DFT results

hybrid DFT (HSE06) run on In3AlO6 (Ia-3) finished: theoretical smallest direct gap = 3.28 eV, theoretical band gap with SOC = 3.14 eV, theoretical density = 6.54 g/cc, formation energy ΔEcp relative to the most competing phases = 71 meV/atom
DFT (r2SCAN) run on TiFe15P64 (C2) finished: theoretical density = 4.16 g/cc, formation energy ΔEcp relative to the most competing phases = 53 meV/atom, cohesive energy (E_coh) = 3.95 eV/atom
DFT (r2SCAN) run on La8Ti8Sb7PO48 (P312), (10-11) surface finished: specific surface energy = 0.92 J/m^2
DFT (r2SCAN) run on Ti2CO (R-3m), (10-17) surface plane finished: specific surface energy = 1.81 J/m^2
DFT (r2SCAN) run on ZnScGaO4 (R3m) finished: depth of the hole polaron level = 1.12 eV, hole self-trapping energy = 0.273 eV
r²SCAN+rVV10 run on SrV2O5 (Pmmn) finished: elongation of the Wulff shape = 1.15, flatness of the minimum-surface-energy crystal shape = 1.04, largest {hkl} Wulff area fraction = 36 %, area-weighted mean surface energy from the Wulff construction = 1.05 J/m^2, nanoparticle formation energy (size 5 nm) = -2.841 eV/atom, sphericity (Wulff construction) = 0.91
r²SCAN+rVV10 run on Ga4SnSb2Te (I-42m) finished: elongation of the Wulff shape = 1.027, flatness of the minimum-surface-energy crystal shape = 1, largest {hkl} Wulff area fraction = 34 %, area-weighted mean surface energy from the Wulff construction = 0.69 J/m^2, nanoparticle formation energy (size 5 nm) = -0.030 eV/atom, sphericity (Wulff construction) = 0.96
DFT (r2SCAN) run on Pr2Co2Al (Immm), no spin finished: E_form = -0.07 eV/atom